Computed values

Within r²SCAN, vacancy-mediated Ir diffusion in TiSi2 (Cmcm) (Si-site substitution plus Si vacancy, a < c < b cell convention) (remark: not checked against measurements) is found to have a solute-vacancy binding energy (positive if they attract) of -0.15 eV.
Within HSE, a substitutional Cd atom in Ge (experimental lattice parameters, q = -1, S = 1/2, approximately Cs symmetry) (remark: probably depends on the cell's size; sensitive to the k-mesh) is found to have a net spin on all the Cd atoms of 0.09 electrons and a net spin on all the Ge atoms of 0.92 electrons.
the gas-phase silylation reaction SiF4 + SiH2Cl2 → SiHCl2SiF3 + HF was studied in PW6B95-D3(BJ)//ωB97X-D3(BJ) (remark: not checked against measurements), where its activation enthalpy at 298 K (from separated reactants, singlet path) equals 296.1 kJ/mol.
Decohesion between adjacent (100) planes in CaF2 (Fm-3m) (fluorite type, cut sharing a single atomic layer between the two halves, F termination top and bottom) was studied in r2SCAN+rVV10 on r2SCAN geometries (remark: not checked against measurements; this cut was chosen for its relaxed work, and a flat one may break fewer bonds), where its rigid work of separation (both faces together, unrelaxed) equals 3.00 J/m² and its peak traction (in rigid separation, estimated at r2SCAN's peak opening) equals 20.0 GPa.
CdSe (F-43m) (in tension along [111], other stresses relaxed) was studied in r²SCAN (remark: this method missed its lab check), where its ideal tensile strength (first peak of the true stress) equals 8.64 GPa and its ratio of the ideal strength to the Young's modulus equals 0.145.
the reaction MoCp(CO)2(NO)* → Mo(CO)2(NO)* + (Cp)* on Mo(321) precovered with 6.6 CO per nm² (1.67 nm² surface supercell) was studied in harmonic transition-state theory on optB88-vdW//rev-vdW-DF2 (remark: the same calculation in rev-vdW-DF2 missed its lab check on clean surfaces' barriers; the layer rearranges into a higher form than its reference, and a lower one may exist; only an estimate, as no saddle converged; may be too fast, as any rise to the separated fragments isn't counted), where its log10 of the forward rate constant in s⁻¹ (200 °C) equals -24.0, its log10 of the forward rate constant in s⁻¹ (300 °C) equals -17.4, its log10 of the forward rate constant in s⁻¹ (400 °C) equals -12.7 and its log10 of the reaction probability per collision from the gas (300 °C, if the layer doesn't block it) equals 0.0.
An ordered monolayer of the carboxylic acid C11H5F17O2 (R-COOH → RCOO* + ½ H2, R = 1H,1H,2H,2H-perfluorodecyl) on uncoated RuAl(110) substrate (2.28 molecules per square nanometre, with 2 in the computational cell) was studied in optB88-vdW on rev-vdW-DF2 geometries (remark: not checked against measurements; r2SCAN+rVV10's magnetism here may be an artefact), where its reaction energy per molecule (from the uncoated surface and the gas, negative if favourable) equals -2.46 eV.
Within DD-PBE0 on HSE06 geometries, the complex formed by a W atom occupying a Hf lattice site and a vacant O site in monoclinic HfO2 (charge +1, spin 1/2, on the O site with 4 Hf at a mean 2.20 Å, about C1 symmetry, nucleus: Hf with 6 O at 2.00 to 2.23 Å, 3.48 Å from the atom with the most spin) is found to have a net spin on the atom (in its Voronoi cell) of -0.010 electrons.